We ran PBEsol ΔSCF on r2SCAN geometries on Ga on Zn's site in InGaZnO4 in P2/m (Ga and Zn ordered in rows, charge +1, atom: O with 3 Ga at 1.90 to 1.95 Å and 1 Zn at 2.42 Å, 1.9 Å from the defect) (remark: such values missed their lab check) and found that its O 1s core-level shift relative to the same site in the perfect crystal is 0.75 eV and its ΔE$_{B}$(O 1s) relative to the perfect-crystal O site average is 1.01 eV.

We ran HSE06 on r2SCAN+rVV10 geometries on the anatase polymorph of TiO$_{2}$ with substitution of 1 Ti by In and 1 O by F in every 8 formula units (lowest-energy config. found, stress σ = 0) (remark: the same calculation in r2SCAN+rVV10 missed its lab check; these methods wrongly put other TiO2 phases below rutile) and found that its energy relative to rutile is -55.8 meV per formula unit.

When the gas-phase dissociative electron attachment e⁻ + NHCl → NCl⁻ + H is calculated with CCSD(T)//ωB97X-D3(BJ) (remark: not checked against measurements), the 0 K thermochemical threshold energy is 2.63 eV.

When the reaction O-H* + AlMe2(OiPr) → O-AlMe2* + iPrOH (AlMe2(OiPr) = isopropoxodimethylaluminium) at a full inhibitor layer of (dimethylamino)trimethylsilane (bound by SiMe3(NMe2) + H* → SiC3H9* + C2H7N; 2.8 per nm²) on a-SiO$_{2}$ (4.1 OH/nm²) (at a gas pressure of 10 Pa, in a 1.45 nm² simulation cell) is calculated with transition-state theory on r2SCAN+rVV10 (remark: not checked against measurements; one patch of a glass that a learned potential made; the slab has a lower form; with estimated vibrations), the Arrhenius activation energy E$_{a}$ with the adsorbed state as initial state, T = 250 °C is 0.65 eV, the log10 of the frequency factor for reaction of the adsorbed molecule in s⁻¹ at 250 °C is 9.0, the log10 k$_{fwd}$ (k$_{fwd}$ in s⁻¹, adsorbed reactant) at 250 °C is 2.8, the log10 of the backward rate constant (s⁻¹) at 250 °C is 5.1 and the log10 of the reactive sticking coefficient at 250 °C is -9.5.

When a lone Cu adatom on the Si-alloyed Mo(110) surface, with Si in 25% of top-layer sites is calculated with r2SCAN+rVV10 (remark: the added element's arrangement is assumed), the energy change when the adatom swaps with a surface atom is 0.225 eV.

When interstitial Ti in β-Si3N4 in P63/m (net spin 1 μB at charge -1 and 0 μB at charge -2) is calculated with r²SCAN (remark: one charge is never the lowest (negative U); such values missed their lab check), the reorganization energy in charge state -1, from the optimized geometry of charge state -2 is 1.21 eV, the dimensionless Huang–Rhys coupling constant S for the defect relaxing in charge state -1 from its charge -2 geometry is 24, the effective phonon energy at charge -1, -1/-2 configuration coordinate is 44 meV, the reorganization energy in charge state -2, from the optimized geometry of charge state -1 is 0.99 eV, the dimensionless Huang–Rhys coupling constant S for the defect relaxing in charge state -2 from its charge -1 geometry is 19 and the effective phonon energy at charge -2, -1/-2 configuration coordinate is 44 meV.

When a Si DB (back bonds: 2 Ge, 1 O) near the HfO$_{2}$/SiO$_{2}$/Si$_{0.75}$Ge$_{0.25}$(001) interface (Si$_{0.75}$Ge$_{0.25}$ pseudomorphic to Si) (0.4 Å into the Si0.75Ge0.25 from interface 4, the lower (001) face of Si0.75Ge0.25 against SiO2, total charge -1, reaction: Si-H → bare Si + H in a nearby bond) is calculated with HISS (remark: one path at one site in one model; the bonds that change differ from those named; the same calculation in HSE06 missed its lab check), the energy of the transition state relative to the neutral passivated site alone and an electron at the conduction edge of Si0.75Ge0.25 is 2.64 eV and the energy of the final state relative to the neutral passivated site alone and an electron at the conduction edge of Si0.75Ge0.25 is 1.80 eV.

When tetrakis(dimethylamido)titanium adsorbed on a full inhibitor layer of acetylacetone (enol) (bound by Hacac → C5H7O2* + ½ H2; 2.5 per nm²), less one molecule per cell, on clean ruthenium (0001) surface (supercell area of 1.57 nm²) is calculated with transition-state theory on rev-vdW-DF2//r2SCAN+rVV10 (remark: not checked against measurements; with estimated vibrations), the Arrhenius activation energy of molecular desorption at 250 °C is 0.65 eV, the lg(k$_{des}$/s⁻¹), molecular desorption, T = 150 °C is 11.0 and the lg(k$_{des}$/s⁻¹), molecular desorption, T = 250 °C is 12.5.

When N on O's site next to interstitial H in monoclinic HfO2 in P21/c (on the O site with 4 Hf neighbours at a mean 2.20 Å, net spin 1 μB at charge -1 and 0 μB at charge -2, in a metastable form at charge -1) is calculated with HISS (remark: one charge is never the lowest (negative U); the pair isn't bound at some charges; one vibration describes it poorly; such values missed their lab check), the dimensionless Huang–Rhys coupling constant S for the defect relaxing in charge state -1 from its charge -2 geometry is 53, the effective phonon energy at charge -1, -1/-2 configuration coordinate is 32 meV, the dimensionless Huang–Rhys coupling constant S for the defect relaxing in charge state -2 from its charge -1 geometry is 49, the effective phonon energy at charge -2, -1/-2 configuration coordinate is 41 meV and the FWHM at 0 K of the luminescence from electron capture by a centre of charge -1 is 0.61 eV.

When (Bi, Li) co-doped SrTiO$_{3}$ perovskite (1 Bi and 1 Li on Sr sites per 4 f.u.) (unstressed, most stable arrangement identified, Pm space group, pseudo-cubic notation with a ≤ b ≤ c) is calculated with PBEsol on r2SCAN+rVV10 geometries (remark: not checked against measurements), the avg. Sr Born effective charge (BEC, aa component) is 2.53 e, the bb component of the Born effective charge tensor averaged over Sr sites is 2.55 e, the mean strontium Born dynamical charge along c is 2.57 e, the avg. Li Born effective charge (BEC, aa component) is 1.25 e, the bb component of the Born effective charge tensor averaged over Li sites is 1.22 e and the mean lithium Born dynamical charge along c is 1.23 e.

We ran RPBE ΔSCF on r2SCAN+rVV10 geometries on a surface Ir atom (bonded to O and 9 Ir; 1.2 Å below the surface's top heavy atom; one of 12 alike) of Ir(111) with one fcc-bound O atom per four top-layer Ir atoms (2×2 periodicity) and found that its iridium 4f7/2 electron binding energy below the Fermi level after calibration against a single experimental peak is 60.70 eV and its binding energy offset of the iridium 4f7/2 photoemission peak from the substrate's own peak is -0.10 eV.

When the Σ75 (3 $\bar{4}$ 0)/(2 $\bar{1}$1 10) asymmetric GB (52.2°) of CsCl-type IrAl with Al occupying Ir sites (2.98 antisite defects per nm², lowest-energy structure found) is calculated with LAK + Landauer transport (remark: the same calculation in r2SCAN missed its lab check on pure metals' clean boundaries; a lower structure may exist; may not be converged), the specific resistance is 11.8 fΩ m², the electron reflection coefficient R (mean) is 76.9 % and the Landauer G/A is 0.06502 ×10¹⁵ S/m².